Crystal, Symmetry, System, Functional, Remark, Electron effective mass [electron masses], lab value
KAgC2N2, R-3m, -, AM05, -, 0.85, -
orthorhombic BiLi₉Sb₂, "Immm, No. 71", biaxially strained by -1.5% in the (001) plane, PBEsol, doubtful, 0.36, -
trigonal ZnMg₅Se₃Te₃, "P3m1, No. 156", "(112̄0) biaxial strain, ε∥ = +1.5%, ε⊥ = 0", BLYP, -, 0.16, -
triclinic C₁₀H₁₀O₄S₂, "P1̄, No. 2", pressurized to 4 GPa, r²SCAN+D3(BJ), -, 1.31, -
orthorhombic Al₂Ga₃P₄Sb, "Imm2, No. 44", biaxially strained by +1.5% in the (001) plane, OFR2, -, 0.18, -
monoclinic BiSc₂SbSe₆, "Cm, No. 8", "+4.5% shear, axes [001] and [010]", rVV10, -, 0.40, -
tetragonal Cu₂SrO₂, "I4₁/amd, No. 141", biaxially strained by -1% in the (100) plane, HSE06, -, 0.35, -
hexagonal ZnCdMgSe₃, "P6₃mc, No. 186", -, BLYP, -, 0.11, -
trigonal Cd₃Pb₃S₂Se₄, "P3̄m1, No. 164", -, r2SCAN, -, 0.20, -
rhombohedral BiCsSSe, "R3m, No. 160", -, LDA, -, 0.19, -
monoclinic InYBi₂O₆, "Pc, No. 7", biaxially strained by +1.2% in the (001) plane, PBEsol, doubtful, 0.67, -
triclinic C₈H₁₂S₄, "P1̄, No. 2", pressurized to 1.5 GPa, rVV10, doubtful, 1.93, -
LiH3NCl, P21, -, r²SCAN+D3(BJ), -, 0.52, -
rhombohedral BeMgLi₂N₂, "R3m, No. 160", -, HSEsol, -, 0.37, -
TeI, P-1, -, LDA, -, 0.27, -
tetragonal Hf₄O₄TeS₃, "I4mm, No. 107", -, LDA (VWN), -, 0.37, -
tetragonal SnLi₁₀P₂S₁₂, "P4₂mc, No. 105", -, PBEsol, -, 0.43, -
tetragonal CO₂, "P4₂/mnm, No. 136", -, MVS, -, 0.70, -
triclinic C₈H₆O₄S₂W, "P1̄, No. 2", pressurized to 2 GPa, optB86b-vdW, -, 2.97, -
monoclinic InScY₂N₄, "C2, No. 5", -, PBEsol, -, 0.24, -
triclinic In₄SrBaO₈, "P1, No. 1", -, PBEsol, -, 0.25, -
WO3, P-421m, -, PBEsol, doubtful, 0.33, "WO3 (P21/c): electron mass 0.9 m_e (298 K, approximate value)"
monoclinic Ca₆LiNa₂N₃Te₃, "C2/m, No. 12", -, r2SCAN, -, 0.37, -
orthorhombic Mg₂PbSe₂Te, "Immm, No. 71", [001] axis strained uniaxially by +2.25%, mTASK, -, 0.14, -
trigonal CdS, "P3m1, No. 156", -, PBEsol, -, 0.11, "CdS (wurtzite, P63mc): electron mass 0.21 m_e (300 K)"
triclinic C₃₄H₄₄, "P1̄, No. 2", -, r²SCAN+rVV10, doubtful: the cell isn't fully relaxed, 4.48, -
AsOF, Cc, +1% biaxial strain in the (100) plane, rVV10, -, 0.75, -
orthorhombic In₅As₃S₃, "Pmm2, No. 25", -, r2SCAN, -, 0.10, -
triclinic Zn₂Si₂PSb₂As, "P1, No. 1", "P1 configuration, 50% heteroatomic pairs", rMS-RPBEl, -, 0.15, -
tetragonal TiHfO₄, "P4̄2₁m, No. 113", -, PBEsol, doubtful, 3.67, -
Mo2S2SeTe, P3m1, "-3% biaxial strain in the (0001) plane, other dimensions held", rev-vdW-DF2, -, 0.48, -
post-perovskite Al₂O₃, -, -, LMBJ, -, 0.40, -